Cs2CaI3Cl (Immm) was studied in PET-MAD-S 1.6 (machine-learned potential), where its K<sub>0</sub> equals 13 GPa.
Within r2SCAN, a substitutional lead impurity at the indium site (Pb<sub>In</sub>) (next to 1 P and 3 S) in In<sub>5</sub>P<sub>3</sub>S<sub>3</sub> (Pm) (1 in every 15 substituted) is found to have a unit-cell parameter a of 4.137 Å, a unit-cell edge length b of 12.32 Å, a lattice parameter c of 5.851 Å, a mean dopant–neighbour distance over the 4 closest atoms of 2.708 Å and a relative change in volume per atom of 1.265 %.